Simulation summary

Calculations on Tl2Sr2CaCu2O8 [I4/mmm, #139] with r2SCAN yield a maximum atomic magnetic moment μ_max of 0.40 μ_B, a Js of 0.00 T, an absolute spin polarisation at the Fermi level of 0.0 % and an energy of the lowest non-ferromagnetic order relative to the ferromagnetic state of -24 meV per magnetic atom. With r2SCAN+rVV10, we obtain for Al3O3(BO3) [P-3] an incompressibility of 108 GPa. With r2SCAN+rVV10, we obtain for TlAg2CuTe2 [C2/m] a volume per atom of 25.3 Å³ per atom. Calculations on Ca2LaF7 [Imm2] with HSE06 yield a calculated Eg^dir of 8.83 eV.